Crystal & Space group & System & Theory & Remark & ΔE_sub [eV] \\
\hline
Hf4SnSe8Te2 & P3m1 & Sb substituting for Te (site 1 of 2), 1 in 6 & PET-OMAD-S (machine-learned potential) & doubtful: it includes the strain energy of another functional's geometry & 1.35 \\
AlInAsSb & P3m1, No. 156 & Pb substituting for In (next to 1 As and 3 Sb), site fraction 1/8 & r²SCAN & - & 1.26 \\